Calculated properties

| formula | case | method | remark | thermochemical threshold at 0 K [eV] |
|---|---|---|---|---|
| dissociative electron capture by gaseous Ru(CO)(N2) to form the Ru(CO)⁻ anion and neutral N2 | - | PBE0-D3(BJ)//ωB97X-D3(BJ) | not checked against measurements | -0.07 |
| gas-phase dissociative ionization e⁻ + SiPh(OMe)2 → SiPh(OMe)⁺ + OCH3 + 2 e⁻ | - | PBE0-D3(BJ)//ωB97X-D3(BJ) | not checked against measurements | 10.71 |
| the gas-phase ion-pair formation e⁻ + Mo(PhEt)(CO)2 → Mo(PhEt)(CO)⁻ + CO⁺ + e⁻ | PhEt: ethylbenzene | PBE0-D3(BJ)//ωB97X-D3(BJ) | not checked against measurements | 15.44 |
| O⁻ formation from gaseous GeOBr2 by electron-induced ion-pair dissociation, leaving GeBr2⁺ | - | ωB97M-V//ωB97X-D3(BJ) | not checked against measurements; unsure, as CCSD(T) disagrees | 11.41 |
| the gas-phase ion-pair formation e⁻ + WFCl4 → WFCl3⁺ + Cl⁻ + e⁻ | - | ωB97M-V//ωB97X-D3(BJ) | not checked against measurements | 7.69 |
| gas-phase dissociative ionization e⁻ + MoOCl(NEtMe) → MoO(NEtMe) + Cl⁺ + 2 e⁻ | - | B2GP-PLYP-D3(BJ)//ωB97X-D3(BJ) | not checked against measurements; a ground state's spin is unsure | 17.38 |
| the gas-phase dissociative electron attachment e⁻ + CHCl2Br → CHClBr + Cl⁻ | - | CCSD(T)//ωB97X-D3(BJ) | not checked against measurements | -0.38 |
| the gas-phase dissociative electron attachment e⁻ + CF3CN → CF3⁻ + CN | parent molecule: trifluoroacetonitrile | CCSD(T)//ωB97X-D3(BJ) | not checked against measurements | 3.05 |
| gas-phase dissociative electron attachment e⁻ + Mo(NMe2)3 → Mo(NMe2)2⁻ + NMe2 | - | B2GP-PLYP-D3(BJ)//ωB97X-D3(BJ) | not checked against measurements; spin-contaminated | 2.84 |
| the gas-phase dissociative electron attachment e⁻ + ZnCl(NC4H8) → Zn(NC4H8)⁻ + Cl | ligand: pyrrolidino | B2GP-PLYP-D3(BJ)//ωB97X-D3(BJ) | not checked against measurements | 3.16 |
| the gas-phase dissociative ionization e⁻ + MoCl(NCMe) → Mo(NCMe) + Cl⁺ + 2 e⁻ | NCMe: acetonitrile | CCSD(T)//ωB97X-D3(BJ) | not checked against measurements; a ground state's spin is unsure | 17.43 |
| gas-phase ion-pair formation e⁻ + Se(SiMe3)Cl → Se(SiMe3)⁺ + Cl⁻ + e⁻ | - | r2SCAN-D4//ωB97X-D3(BJ) | not checked against measurements | 7.45 |
| the gas-phase dissociative ionization e⁻ + CoCp(NH3) → Co(NH3)⁺ + Cp + 2 e⁻ | - | PBE0-D3(BJ)//ωB97X-D3(BJ) | not checked against measurements; an electronic state is unsure | 9.35 |
| electron-impact dissociative attachment of MoClBr3 gas forming MoClBr2 and Br⁻ | - | r2SCAN-D4//ωB97X-D3(BJ) | not checked against measurements | -0.21 |
| reaction Mn(OH)(CO)3(g) + e⁻ → Mn(OH)(CO)2⁺(g) + CO(g) + 2e⁻ | - | r2SCAN-D4//ωB97X-D3(BJ) | not checked against measurements | 9.16 |
| the gas-phase dissociative electron attachment e⁻ + RuCl3(NH2) → RuCl3⁻ + NH2 | - | B2GP-PLYP-D3(BJ)//ωB97X-D3(BJ) | not checked against measurements | -0.98 |